the As–I pair (neutral atoms, isolated) (lowest-energy state found, μ > 0 for I(δ+) polarity) was studied in scalar-relativistic r²SCAN, where its dipole moment μ at an interatomic distance of 1.3 Å equals 1.45 D, its dipole moment μ at an interatomic distance of 1.4 Å equals 1.56 D, its dipole moment μ at an interatomic distance of 1.5 Å equals 1.64 D, its dipole moment μ at an interatomic distance of 1.6 Å equals 1.68 D, its dipole moment μ at an interatomic distance of 1.8 Å equals 1.55 D and its dipole moment μ at an interatomic distance of 2 Å equals 1.15 D.
Within scalar-relativistic r²SCAN, the Rh–Cd pair (neutral atoms, isolated) (lowest-energy state found, μ > 0 for Cd(δ+) polarity) is found to have a dipole moment μ at an interatomic distance of 0.35 Å of 0.28 D, a dipole moment μ at an interatomic distance of 0.4 Å of -1.47 D, a dipole moment μ at an interatomic distance of 0.45 Å of -1.43 D, a dipole moment μ at an interatomic distance of 0.5 Å of -1.97 D, a dipole moment μ at an interatomic distance of 0.6 Å of -1.43 D and a dipole moment μ at an interatomic distance of 0.7 Å of -1.14 D.
gaseous MoH(OSiH2OSiH2OSiH2OSiH3)Cp2 was studied in ωB97X-D3(BJ), where its electric dipole magnitude equals 5.73 D.
Within ωB97X-D3(BJ), gaseous Mo(SiH3)(OH)F4 (remark: a species has a lower, rearranged form) is found to have an electric dipole magnitude of 2.49 D.